holmium(III) telluride [Fddd] by r2SCAN+rVV10 => average net Bader charge per Ho atom 1.77 e, average net Bader charge per Te atom -1.18 e
La3Ni8Zn intermetallic [R3m] by r2SCAN => ωp 1.99 eV, rms band velocity at the Fermi level 2.08 ×10⁵ m/s, interconnect figure of merit ρλ 28.1 ×10⁻¹⁶ Ω m², min. plasma freq. 1.41 eV, largest intraband plasma frequency 2.22 eV, ρλ along the most favorable axis 22.8 ×10⁻¹⁶ Ω m²
AgHgGe2O6 [C2/c] by r2SCAN => volume 13.9 Å3/atom
CaTa6C3S6 [C2/m] by r2SCAN => average net Bader charge per Ca atom 1.55 e, average net Bader charge per Ta atom 1.89 e, average net Bader charge per C atom -2.05 e, average net Bader charge per S atom -1.12 e
Nb5Mo intermetallic [Cmmm] by r2SCAN => N(EF) 1.20 per eV per atom
W2PdPt8 intermetallic [C2/m] by r2SCAN => 5d-projected local density of states at the Fermi level per eV per tungsten atom 1.04, 4d-projected local density of states at the Fermi level per eV per palladium atom 0.68, 5d-projected local density of states at the Fermi level per eV per platinum atom 0.66
YTeI [Pmmn] by r2SCAN+rVV10 => a-axis hole effective mass 0.27 m_0, hole effective mass along the b axis 0.59 m_0
Mn3AlC (manganese aluminum carbide) [Pm-3m] by r2SCAN => Bader volume averaged over Mn sites 12.5 Å³, Bader volume averaged over Al sites 14.3 Å³, Bader volume averaged over C sites 10.2 Å³